Calculated properties

Task: estimate the GFN1-xTB (tight binding) result for WSi$_4$C$_5$ (No. 160).
Answer: average DOS within approximately ±0.4 eV of the Fermi level 0.247 states/eV per atom, isotropic shear modulus μ (Hill approximation) 106.3 GPa, Young's modulus (Voigt–Reuss–Hill average) 269.4 GPa, elastic stiffness constant C$_{11}$ 335.4 GPa, elastic stiffness constant C$_{12}$ 119.0 GPa and elastic stiffness constant C$_{13}$ 104.7 GPa

Q: What does r2SCAN give for Sc$_4$Zn$_3$Al (No. 166)?
A: The average DOS within approximately ±0.4 eV of the Fermi level is 0.653 states/eV per atom.

Q: What does HSE06 give for Pd substituting for Cu (site 4 of 5) in SrMgCu$_{10}$ (No. 47) (site fraction 1/40)?
A: The average DOS within approximately ±0.4 eV of the Fermi level is 0.278 states/eV per atom.

Task: estimate the r²SCAN+D3(BJ)-ATM result for Na substituting for Sn in NiAs-type PtSn (No. 194) (site fraction 1/16).
Answer: average DOS within approximately ±0.4 eV of the Fermi level 0.334 states/eV per atom

Q: What does MS-B86bl give for PdPtNi$_6$B$_4$ (No. 38)?
A: The average DOS within approximately ±0.4 eV of the Fermi level is 0.597 states/eV per atom.

Task: estimate the LDA result for C substituting for B in CaYB$_2$O$_6$ (No. 148) (site fraction 1/8).
Answer: average DOS within approximately ±0.4 eV of the Fermi level 0.469 states/eV per atom

Q: What does HSE06 give for CaScPt$_2$Ga$_2$ (No. 164)?
A: The average DOS within approximately ±0.4 eV of the Fermi level is 0.461 states/eV per atom.

Q: What does OFR2 give for Nb$_3$Ru$_5$B$_2$ (No. 127)?
A: The average DOS within approximately ±0.4 eV of the Fermi level is 0.300 states/eV per atom.

Task: estimate the MS0 result for neutral antisite Sn on the Ge sublattice (4-fold site) in La$_2$Zn$_4$SnGe$_3$ (No. 115) (30 atoms per supercell).
Answer: average DOS within approximately ±0.4 eV of the Fermi level 0.397 states/eV per atom

Q: What does PBEsol give for Ni substituting for Co in Cs$_2$CoF$_6$ (No. 225) (site fraction 1/4)?
A: The average DOS within approximately ±0.4 eV of the Fermi level is 0.363 states/eV per atom, the near-E$_F$ spin polarization is -92.83 %, the net spin magnetisation per cell is 3 μ_B and the largest on-site spin moment is 0.792 μ_B.

Task: estimate the r2SCAN result for HfAu$_4$ (No. 69).
Answer: average DOS within approximately ±0.4 eV of the Fermi level 0.383 states/eV per atom

Task: estimate the r2SCAN result for a neutral Pd vacancy (site 6 of 7) in Pd14ZnAs (Amm2) (32-atom cell).
Answer: average DOS within approximately ±0.4 eV of the Fermi level 1.062 states/eV per atom